| formula | symmetry | system | theory | remark | result |
|---|---|---|---|---|---|
| monoclinic HgCd2O3 | Cc | - | r2SCAN+D3(BJ) | - | atomic volume 13.9 Å³/atom |
| tetragonal Cu3PtSr2As4 | P-4m2 | lead atom occupying an arsenic lattice site (site 2 of 3), doped with 12.5% lead | DFT-PBEsol | - | electronic density of states near the Fermi level (within about 0.4 eV) 0.339 states/eV per atom |
| trigonal Al2Mg2Se3Te2 | P-3m1 | two-dimensional (2D) nanosheet, 1L | r2SCAN+D3(BJ) | - | formation energy per atom -1.02 eV per atom |
| rhombohedral HfCuNS | R-3m | oxygen atom occupying a sulfur lattice site, 1 out of 8 | DFT (r2SCAN) | - | lattice constant a 3.603 Å; unit-cell edge length c 29.31 Å; average distance from the impurity site to the 4 nearest atoms 2.216 Å; volumetric strain based on volume per atom -1.999 % |
| hexagonal SnLaMg | P63/mmc | neutral interstitial carbon atom, 36-site supercell | hybrid DFT (HSE06) | - | electronic density of states near the Fermi level (within about 0.4 eV) 0.391 states/eV per atom |
| ilmenite-type TiNiO3 | - | copper atom occupying a nickel lattice site, doped with 25% copper | hybrid DFT (HSE06) | not the ground state; doubtful: the run may have ended in a false, metastable or unconverged electronic or spin state | calculated maximum gap around the Fermi energy 2.177 eV; calculated HOMO-LUMO gap 0.000 eV |
| tetragonal Pt4MnLa2Si3 | P-4m2 | neutral lanthanum interstitial, 30-site supercell | DFT (r2SCAN) | not the ground state; doubtful: this method may have relaxed the cell to another structure than the given one | electronic density of states near the Fermi level (within about 0.4 eV) 0.432 states/eV per atom; spin polarization around the Fermi energy -10.89 %; total magnetic moment per cell 12.62 μB; max. atomic spin moment ms 3.983 μB |
| orthorhombic ZnCa3O4 | Pmn21 | neutral zinc-on-calcium antisite defect (site 1 of 2), 32-atom cell, chemical potentials of the pure elements | hybrid DFT (HSE06) | - | formation energy E_f 3.16 eV |
| tetragonal Rh2LaCa | P4/mmm | neutral rhodium-on-lanthanum antisite defect, 32-atom cell, chemical potentials of the pure elements | hybrid DFT (HSE06) | doubtful: it includes the strain energy of another functional's geometry | formation energy E_f 3.22 eV |
| TaSi2C3 | I-4m2 | - | WC | - | electronic density of states near the Fermi level (within about 0.4 eV) 0.373 states/eV per atom |
| rhombohedral ScYLa2O6 | R3 | strontium atom occupying a lanthanum lattice site (site 2 of 2), 1 out of 6 | DFT-PBEsol | - | substitution energy E_sub 3.47 eV |
| inverse Heusler GaNiFe2 | - | neutral iron-on-gallium antisite defect, 32-atom cell, chemical potentials of the pure elements | DFT (r2SCAN) | - | formation energy E_f 0.51 eV |
| monoclinic In2GeTe6(100) | C2/c | t_film = 12.4 Å | N12-SX | - | ionisation energy 4.85 eV |
| cubic RuV3 | Fm-3m | neutral vanadium-site vacancy (next to 4 Ru and 4 V), 32-site supercell | r2SCAN+SOC | - | electronic density of states near the Fermi level (within about 0.4 eV) 0.822 states/eV per atom |
| TlSe-type InGaTe2 | I4/mcm | Sn substituting for Te, 1 in 16 | DFT-PBEsol | - | substitution energy E_sub 1.10 eV |
| orthorhombic Sc6YN7 | Immm | sulfur atom occupying a nitrogen lattice site (site 4 of 4), 1 out of 14 | DFT-PBEsol | - | electronic density of states near the Fermi level (within about 0.4 eV) 0.084 states/eV per atom |
| Hf2Ti2C3N | R-3m | neutral Ti vacancy, 32-atom cell, from the pure elements | PET-OMAD-S (machine-learned potential) | - | formation energy E_f 7.33 eV |
| tetragonal Ni2LaGeSb | P4/nmm | - | PBEsol+DMFT | - | highest long-lived on-site d-electron moment in the paramagnetic (PM) phase 0.063 μB; instantaneous d-shell moment (maximum over sites) 0.986 μB; quasiparticle mass enhancement 1.205 |
| α-FeSi2 | - | silver atom occupying a silicon lattice site, 1 out of 16 | DFT-PBEsol | - | electronic density of states near the Fermi level (within about 0.4 eV) 0.361 states/eV per atom |
| monoclinic Ga2InP3(100) | C2/m | t_film = 11.9 Å | DFT (LDA) | doubtful: it includes the strain energy of another functional's geometry | surface energy γ 0.93 J/m² |
| cubic SnCoIrSc | F-43m | - | hybrid DFT (HSE06) | - | total magnetic moment per atom 0.27 μ_B/atom |
| tetragonal FeBaP | P4/nmm | neutral phosphorus-site vacancy, 24-site supercell | DFT (LDA) | - | electronic density of states near the Fermi level (within about 0.4 eV) 0.874 states/eV per atom; spin polarization around the Fermi energy -19.53 %; total magnetic moment per cell 4.55 μB; max. atomic spin moment ms 1.389 μB |
| La3Rh2In3 | P31m | neutral In-on-Rh antisite, 24-atom cell, from the pure elements | DFT (r2SCAN) | - | formation energy E_f 0.66 eV |
| hexagonal Y3CBi(10-10) | P63/mmc | t_film = 11.7 Å | hybrid DFT (HSE06) | - | electronic density of states near the Fermi level (within about 0.2 eV) 0.663 states/eV per atom |